Simulation summary

Task: estimate the LAK result for lead replacing tantalum (PbTa) (3-fold site) in Ta₂NbN₃ (P6̄) (site fraction 1/12).
Answer: D(E) averaged from about 0.4 eV below to about 0.4 eV above EF 0.141 states/eV per atom